Calculated properties

According to GGA-PBEsol, L10 GaTi (remark: not checked against measurements) has a λep of 0.347, a transport e-ph coupling strength in the a direction, λtr,a of 0.327, a c-axis transport electron–phonon coupling constant of 0.559 and an ωln (log-averaged phonon frequency) of 19.9 meV.

At the transition-state theory on RPBE with r2SCAN+rVV10's prefactor level, one Cu adatom at the A step of Al(111), the step with a square microfacet (remark: the same calculation in r2SCAN+rVV10 missed its lab check on barriers; only a scale, as the barrier is under 3 kT) shows a single-path rate of terrace migration by hopping at 25 °C of 3.3e+11 s⁻¹, a single-path rate of terrace migration by hopping at 100 °C of 5e+11 s⁻¹, a single-path rate of terrace migration by hopping at 250 °C of 7.9e+11 s⁻¹ and a single-path rate of terrace migration by hopping at 400 °C of 1e+12 s⁻¹.

According to r2SCAN+rVV10//rev-vdW-DF2, Al₃Hf₅ in P6₃/mcm (remark: not checked against measurements; has imaginary modes) has a Gf at 200 °C (harmonic phonon calculation) of -0.334 eV atom⁻¹, a Gf at 300 °C (harmonic phonon calculation) of -0.333 eV atom⁻¹ and a Gf at 400 °C (harmonic phonon calculation) of -0.332 eV atom⁻¹.

According to r2SCAN+rVV10//rev-vdW-DF2, breakdown of CHOH already adsorbed on Al/Co-terminated CoAl(110) into CH* and OH* (remark: not checked against measurements; the slab's lower magnetic state isn't used) has a reaction energy for separately adsorbed reactants and products of -1.54 eV.

According to ωB97X-D3(BJ), the transition state of the gas-phase reaction Si(CH3)3(N(CH3)2) + cyclo[OSiH2OSiH2OSiH2OSiH2] → Si(CH3)3(OSiH2OSiH2OSiH2OSiH2N(CH3)2) (singlet path; second reactant: a molecular model of a siloxane ring of four Si; surface modeled: silica) has a forming Si–N bond length of 1.86 Å and a Mayer's bond order for the nascent silicon-nitrogen bond of 0.76.

At the ωB97M-V//ωB97X-D3(BJ) level, gaseous Co(SiCl3) (name: (trichlorosilyl)cobalt) (remark: not checked against measurements) shows an ionisation energy (vertical) of 8.54 eV.

At the RPBE//rev-vdW-DF2 level, the reaction Si2H6* → 2 SiH3* on Si-terminated C49-TiSi2(021) (axes a < c < b) (remark: the path may rise further; only an estimate, as no saddle converged; further bonds break past the saddle; the reactant is unbound in this method, so this means little) shows a forward activation barrier from the adsorbed reactant of 0.16 eV.

According to r2SCAN meta-GGA, the N_O-Hᵢ associate in c-indium sesquioxide (charge 0, C1 symmetry, local vibrational mode: the 3rd highest of 4, a bend or wag of H across its bond to N) has a harmonic frequency of 792 cm⁻¹.

At the transition-state theory on HSE06-D3(BJ)//r2SCAN+rVV10 level, the reaction N-H* + Ru(EtCp)2 → N-Ru(EtCp)* + EtCpH (Ru(EtCp)2 = bis(ethylcyclopentadienyl)ruthenium) at a full inhibitor layer of 1,2,4-triazole (bound by triazole + NH2* → C2H2N3* + NH3; 3.4 per nm²) on amorphous Si₃N₄ with 4.3×10¹⁴ cm⁻² NH₂ and 4.3×10¹⁴ cm⁻² NH (lateral cell area 1.16 nm², under 10 Pa of gas) (remark: not checked against measurements; its edge-sharing tetrahedra may be unusually reactive; one patch of a glass that a learned potential made; the slab has a lower form; with estimated vibrations) shows a log10 of the site-normalised net rate (s⁻¹) at 150 °C, parallel reactions not considered of -31.0, a log10 of the site-normalised net rate (s⁻¹) at 250 °C, parallel reactions not considered of -25.3 and a log10 of the site-normalised net rate (s⁻¹) at 350 °C, parallel reactions not considered of -21.5.

According to ωB97M-V//ωB97X-D3(BJ), the gas-phase bond fission of SnCl₄(PH₃) yielding SnCl₃(PH₃) + Cl (remark: not checked against measurements) has a dissociation energy at 0 K of 3.48 eV.

At the harmonic transition-state theory on RPBE//rev-vdW-DF2 level, the dissociation of Al(N(CH₃)₂)Br* into AlBr* and N(CH₃)₂* on Al-terminated γ-TiAl(110) shows a log₁₀ of the forward rate constant kf (s⁻¹) at 200 °C of 4.5, a log₁₀ of the forward rate constant kf (s⁻¹) at 300 °C of 6.0, a log₁₀ of the forward rate constant kf (s⁻¹) at 400 °C of 7.1 and a log10 of the reverse rate coefficient in s⁻¹ per surface site at 300 °C, for unit coverages of the reacting species of 9.3.

At the scalar-relativistic r2SCAN level, an isolated neutral He–Cl atom pair (lowest-energy state found, zero impact parameter, as a function of c.m. collision energy) (remark: not checked against measurements) shows an apsis of the collision at 1000 eV of 0.1831 Å and an apsis of the collision at 3000 eV of 0.0928 Å.

At the HSE06 on r2SCAN geometries level, an In atom (bonded to 5 O at 2.08 to 2.29 Å) (the lower in coupling of 2 such) in non-crystalline In–Ga–Zn oxide with [In]:[Ga]:[Zn] = 5:1:6 (no defects, quench #1) (remark: such values missed their lab check, which had only other elements; a learned potential made the glass) shows a ¹¹⁵In quadrupolar coupling constant C_Q of -193 MHz.

At the r2SCAN+rVV10 level, polar orthorhombic (Pca21) HfO2 with Ta on 12.5% of the cation sites and compensating vacancies on 3.12% of the cation sites (stress-free, one quasi-random Hf27Ta4O64 cell) (remark: not checked against measurements) shows an ε∞ (mean) of 4.84.

According to HSE06 hybrid DFT, Zn on Si's site next to Zn on Si's site in diamond cubic Si in Fd-3m (charge -1, spin 1/2, about C2h symmetry, nucleus: Si with 4 Si at 2.36 Å, 3.84 Å from the atom with the most spin, mean of 4 alike) (remark: probably depends on the cell's size; the isotropic part lacks core polarization) has an eigenvalue of A(²⁹Si) closest to zero of -1.80 MHz, an intermediate-magnitude principal value of the ²⁹Si hyperfine tensor of -1.93 MHz and a largest-magnitude principal component of A(²⁹Si) of -7.26 MHz.

At the r2SCAN meta-GGA level, titanium(III) nitride (TiN) in Fm3̄m (under uniaxial compression along [110], all other stress components relaxed) shows an elastic strain energy per atom under a compressive strain of 0.8% of 0.9 meV atom⁻¹, an elastic strain energy per atom under a compressive strain of 2% of 5.8 meV atom⁻¹, an elastic strain energy per atom under a compressive strain of 4% of 24.1 meV atom⁻¹, an elastic strain energy per atom under a compressive strain of 6% of 55.9 meV atom⁻¹, an elastic strain energy per atom under a compressive strain of 8% of 102.6 meV atom⁻¹ and an elastic strain energy per atom under a compressive strain of 10% of 166.6 meV atom⁻¹.

According to HSE06 hybrid DFT, nitrogen substituting for oxygen together with added hydrogen near the amorphous Al₂O₃/amorphous InGaZn₄O₇ interface (a-InGaZn₄O₇ side of interface 1, d = 6.4 Å) (remark: one site in one model; this method missed its lab check) has an isotropic 14N hyperfine splitting constant of the atom bearing the most spin density, in the +4 charge state of 22.7 MHz.

At the LAK with a full core hole on r2SCAN geometries level, an O atom (neighbours Ga at 1.81 Å (which has 4 O), Ga at 1.88 Å (5 O), Zn at 1.93 Å (5 O)) in non-crystalline In–Ga–Zn oxide with [In]:[Ga]:[Zn] = 2:1:2 (sample 3, generated by quenching, no defect introduced, smeared by 1 eV, energy axis anchored to the peak position measured for ZnO) (remark: not checked against measurements; a learned potential made the glass) shows an O K-edge absorption cross section at the 1st of 3 peaks of 1.17 Mb, an O K-edge XAS intensity at the top of peak 2 of 3 (as a cross section) of 0.81 Mb and a maximum cross-section of the 3rd of 3 peaks in the O K-edge absorption spectrum of 0.36 Mb.

At the PBE0-D3(BJ)/SMD//B3LYP-D4 with 12 explicit outer waters level, the aqueous equilibrium [Ni(H2O)6]²⁺ + C8H4O4²⁻ ⇌ [Ni(C8H4O4)(H2O)5] + H2O (ligand, in any protonation state: phthalate) (remark: the same calculation in ωB97M-V/SMD missed its lab check; the method's mean absolute error on like measurements is 2.2 log units) shows a log₁₀ K_bind (25 °C) of 8.2.

According to HISS, Naᵢ in quartz (silicon(IV) oxide) in P3₂21 (N↑ − N↓ equivalent to 1 μB at q = 0 and 0 μB at q = -1, higher-lying local minimum at q = 0) (remark: one charge is never the lowest (negative U)) has a ΔQ in the one-dimensional configuration coordinate diagram (0/-1) of 8.05 amu^½ Å and a peak atomic displacement for the 0/-1 charge-state pair of 0.55 Å.

At the ωB97M-V/SMD//B3LYP-D4 level, the 2nd TS for Ge-Si cleavage with OH⁻(aq) as the etching species and the Ge(SiH₃)(OH)₂-SiH₃ cluster standing in for SiGe (3 further explicit waters, etchant at 1 mol/L, associative path; at this point: Ge-Si breaks) shows a Ge–Si(leaving group) Wiberg bond index of 0.16, a central Ge atomic charge (IAO) of 1.26 e and an IAO charge on the leaving Si of -0.28 e.

According to harmonic transition-state theory on r2SCAN+rVV10//rev-vdW-DF2, the dissociation of adsorbed MoO₂Cl₂ into adsorbed MoO₂Cl and Cl on H-precovered Mo(321) (10.8 H atoms per nm²) (supercell area of 1.11 nm²) (remark: the same calculation in rev-vdW-DF2 missed its lab check on clean surfaces' barriers; a pose with a barely broken bond is lower; an adsorbed state may be short-lived; it may split as it lands; the layer rearranges into a higher form than its reference, and a lower one may exist; may be too fast, as any rise to the separated fragments isn't counted) has a log₁₀ of the forward rate constant kf (s⁻¹) at 200 °C of 13.0, a log₁₀ of the forward rate constant kf (s⁻¹) at 300 °C of 13.1 and a log₁₀ of the forward rate constant kf (s⁻¹) at 400 °C of 13.1.

At the HSE06 hybrid DFT level, near-interface oxygen vacancy in a-Al₂O₃/a-SiO₂ (d = 0.5 Å from interface 2 into a-Al₂O₃, local coordination 3 × Al) (remark: one site in one model; a metastable level; includes a wider rearrangement of the stack; not converged with the cell's size; this method missed its lab check; includes rebonding) shows a vertical transition level relative to the a-Al₂O₃ valence band maximum, q = 0 → +1 of 0.58 eV, a reorganization energy in the final charge state, q = 0 → +1 of 2.33 eV and a ΔQ = (Σ mi ΔR_i²)^½ between charge states +1 and 0 of 18.1 amu^½ Å.

At the r2SCAN meta-GGA level, Ga on Hf's site next to interstitial H in HfZrO4 in Pc (polar orthorhombic phase, Hf and Zr in alternate (001) planes, charge -2, C1 symmetry, local vibrational mode: the 2nd highest of 3) (remark: the structure may be metastable in r2SCAN) shows a mode kinetic energy fraction on the defect H of 0.97.

At the r2SCAN meta-GGA level, amorphous indium zinc oxide (5:1 In:Zn) with one O replaced by N (for EF at the conduction band minimum and ½N₂ and ½O₂ reservoirs, at the oxygen site formerly bound to zinc at 1.97 and 2.01 Å and indium at 2.16 and 2.18 Å) (remark: a learned potential made the glass; not checked against measurements, and a related check on crystals missed; one site in one model; in a larger cell the conduction band may take its electrons) shows a formation energy at charge +1 of 5.14 eV.

According to a mean-field microkinetic model on r2SCAN+rVV10//rev-vdW-DF2 (worse than guessing on published processes), thermal ALD of NiSi on Ni/Si-terminated NiSi(111) from Ni(iPr-amd)2, then SiHCl3, then H2 (doses: 10 Pa for 2 s then 100 Pa for 10 s then 100 Pa for 10 s, with 5 s purges, iPr-amd: N,N'-diisopropylacetamidinate) (remark: this model missed its lab check; growth from the precursor alone may be false; the precursor already loosens a ligand as it lands; the model has no sink for the precursor's carbon, so any that stays limits growth; self-limited growth, with solid SiC favoured) has a net GPC (Ni, 400 °C) of 0.40 atoms/nm² and a net GPC (Si, 400 °C) of 0.35 atoms/nm².

At the HSE06-D3//r2SCAN+rVV10 level, SiH4 adsorbed on bare diamond(100), with symmetric dimers (2×1) (coverage 0.99 per nm², reacted: split into SiH3 (on C) and H (on C), 1 Si-H bond opened) (remark: the same calculation in r2SCAN+rVV10 missed its lab check; other products may be lower) shows a reactive adsorption energy relative to the gas-phase molecule (negative = exothermic) of -4.11 eV.

At the r2SCAN meta-GGA level, non-crystalline In–Ga–Zn oxide with [In]:[Ga]:[Zn] = 5:1:3 (no defects) (remark: such values missed their lab check; a learned potential made the glass) shows an average magnitude of the ¹⁷O quadrupole coupling constant C_Q (mean of 4 melt-quenched structures) of 2.98 MHz, a lowest per-sample mean magnitude of the ¹⁷O nuclear quadrupole coupling constant C_Q across 4 quenched samples of 2.80 MHz, a mean absolute ¹⁷O quadrupolar coupling constant C_Q (maximum of 4 quenched samples) of 3.11 MHz, a scatter (1σ) of the mean size of the quadrupole coupling C_Q of ¹⁷O (over 4 quenched samples) of 0.15 MHz, a mean size of the quadrupole coupling C_Q of ⁶⁷Zn (mean over 4 quenched samples) of 21.0 MHz and a mean size of the quadrupole coupling C_Q of ⁶⁷Zn (lowest of 4 quenched samples) of 19.5 MHz.

According to ωB97M-V/SMD//B3LYP-D4, HF₂⁻ attack on the germanium model cluster GeH(GeH₃)₂-H in water with cleavage of the Ge–H bond (4 extra explicit H2O, [etchant] = 1 M, direct route, no adduct) (remark: this method missed its lab check; ωB97M-V's barriers for Ge and SiGe are far above those from measured etch rates) has an activation free energy at 25 °C (largest rise from the reactants or any earlier minimum) of 133.0 kJ mol⁻¹, a base-10 logarithm of the per-bond Eyring rate in s⁻¹ at 25 °C and an etchant concentration of 1 mol L⁻¹ of -10.5 and an Eyring log(k2/M⁻¹ s⁻¹) per bond at 25 °C and infinite dilution of -10.5.

At the B2GP-PLYP-D3(BJ)//ωB97X-D3(BJ) level, gaseous InH(OH) (name: hydrido(hydroxo)indium) (remark: not checked against measurements) shows an ionisation energy (vertical) of 8.07 eV, an adiabatic ionisation energy of 7.10 eV, a vertical first electron affinity of 1.28 eV, an EA_ad of 1.70 eV and an anion VDE of 2.08 eV.

At the B2GP-PLYP-D3(BJ)//ωB97X-D3(BJ) level, the gas-phase dissociative electron attachment e⁻ + TaF4(NHMe) → TaF3(NHMe) + F⁻ (remark: not checked against measurements) shows a thermochemical onset at 0 K of 2.96 eV.

At the harmonic transition-state theory on optB88-vdW//rev-vdW-DF2 level, HCHO* → CH₂* + O* on Rh(111) (remark: the same calculation in rev-vdW-DF2 missed its lab check on barriers) shows a log₁₀ of the forward rate constant kf (s⁻¹) at 200 °C of 2.3, a log₁₀ of the forward rate constant kf (s⁻¹) at 300 °C of 4.2, a log₁₀ of the forward rate constant kf (s⁻¹) at 400 °C of 5.6, a log10 of the reverse rate coefficient in s⁻¹ per surface site at 300 °C, for unit coverages of the reacting species of 1.1 and a log10 of the reaction probability per gas-surface collision at 300 °C of -3.9.